At the r2SCAN+rVV10 level, La₄N₃F (Cmmm) shows a ρ of 7.08 g/cm^3, an energy relative to competing phases of 17 meV per atom, an E_coh of 6.02 eV per atom and a DOS(EF) of 0.32 per eV per atom.
At the r²SCAN level, the (121) Co₄Al surface (I4/m) shows a γ_surf of 2.16 J m-2.